crystal	symmetry	system	method	result
Pd2AuTe6	P-31m	(11-20) surface	optB86b-vdW	surface energy γ 0.5 J/m^2
Ca₃Ru₄Ge₄	I4̄3m, cubic	-	r2SCAN meta-GGA	density 6.27 g/cm^3; E_hull (compound itself excluded from the hull) 24 meV per atom; cohesive energy of the solid 4.83 eV/atom; density of states at the Fermi level 0.35 per eV per atom